DFT results

LAK on r²SCAN geometries gives an O atom (bonded to 2 In and 1 Ga; 3.48 Å from the defect) at interstitial H (charge -1; as a hydroxyl; nearest metals Zn at 2.6 Å, Zn at 2.7 Å, In at 2.7 Å, In at 2.9 Å and Zn at 3.4 Å) in amorphous-phase InGaZnO4 (remark: such values missed their lab check; a learned potential made the glass; it may ionize in a larger cell; metals trap two of the electrons, and in HSE06 such forms are almost never as stable as charge +1) a ¹⁷O quadrupolar coupling constant C_Q of 5.44 MHz.